a-HfO2 with 6.7 F/nm², MoO2Cl2 adsorbed, surface cell area 1.19 nm² | transition-state theory on HSE06-D3(BJ)//r²SCAN+rVV10 (remark: not checked against measurements; includes a rearrangement of the surface; one patch of a glass that a learned potential made; the slab has a lower form) | Arrhenius activation energy of molecular desorption (250 °C) 1.65 eV | log10 of the rate constant of molecular desorption in s⁻¹ (150 °C) -1.7 | log10 of the rate constant of molecular desorption in s⁻¹ (250 °C) 2.0 | log10 of the rate constant of molecular desorption in s⁻¹ (350 °C) 4.6 | log10 of the rate constant of molecular desorption in s⁻¹ (450 °C) 6.4
bare TiN(100), reaction Ru(EtCp)2 → C14H17Ru* + H* (by C-H scission, on the surface's metal atoms; Ru(EtCp)2 = bis(ethylcyclopentadienyl)ruthenium) at a full inhibitor layer of diethyl disulfide (bound by Et2S2 → 2 C2H5S*; 2.8 per nm²), less one molecule per cell,, 1.78 nm² cell | r²SCAN+rVV10 (remark: not checked against measurements; other bonds change too) | reaction energy (from the separated reactants to the adsorbed products) 1.13 eV
amorphous SiO2 with 4.1 OH per nm², reaction O-[C3H9Si]* + Al(iBu)3 → O-Al(iBu)2* + [C3H9Si]iBu (Al(iBu)3 = triisobutylaluminium) at a full inhibitor layer of (dimethylamino)trimethylsilane (bound by SiMe3(NMe2) + H* → SiC3H9* + C2H7N; 2.8 per nm²), less one molecule per cell,, 1.45 nm² cell | ωB97M-V//r²SCAN+rVV10 (remark: not checked against measurements; includes a rearrangement of the surface; one patch of a glass that a learned potential made; the slab has a lower form) | reaction energy (from the separated reactants to the adsorbed products) -1.09 eV | reaction energy (from the separated reactants to the separated products) -1.15 eV